First-principles data

elemental silicon (Si), interstitial Fe atom, most stable configuration of each charge state by DD-r2SCAN => relaxation volume (charge +1, Fermi level at the valence band top) 4.7 Å³, relaxation volume (charge +1, Fermi level at the conduction band bottom) 1.9 Å³, slope of the formation energy with tensile biaxial strain in the (001) plane (charge +1, Fermi level at the valence band top) -36 meV/%, slope of the formation energy with tensile strain under uniaxial stress along [110] (charge +1, Fermi level at the valence band top, minimum over orientations) -21 meV/%, slope of the formation energy with tensile strain under uniaxial stress along [110] (charge +1, Fermi level at the valence band top, maximum over orientations) -13 meV/%
monoclinic hafnium(IV) oxide in P2$_{1}$/c, #14, pair made of a Si dopant on a Hf site and an interstitial F atom, most stable configuration of each charge state by DD-r2SCAN (remark: not checked against measurements) => relaxation volume (charge -1, Fermi level at the valence band top) 17.5 Å³, relaxation volume (charge -1, Fermi level at the conduction band bottom) 16.3 Å³, slope of the formation energy with tensile biaxial strain in the (001) plane (charge -1, Fermi level at the valence band top) -147 meV/%, slope of the formation energy with tensile strain under uniaxial stress along [100] (charge -1, Fermi level at the valence band top) -145 meV/%
3C-carborundum, pair made of a N dopant on a C site and a C-site vacancy, most stable configuration of each charge state by HSE06 (remark: not checked against measurements) => relaxation volume (charge -1, Fermi level at the valence band top) -1.8 Å³, relaxation volume (charge -1, Fermi level at the conduction band bottom) -1.4 Å³, slope of the formation energy with tensile biaxial strain in the (001) plane (charge -1, Fermi level at the valence band top, minimum over orientations) -29 meV/%, slope of the formation energy with tensile biaxial strain in the (001) plane (charge -1, Fermi level at the valence band top, maximum over orientations) 67 meV/%, slope of the formation energy with tensile strain under uniaxial stress along [110] (charge -1, Fermi level at the valence band top, minimum over orientations) -102 meV/%, slope of the formation energy with tensile strain under uniaxial stress along [110] (charge -1, Fermi level at the valence band top, maximum over orientations) 173 meV/%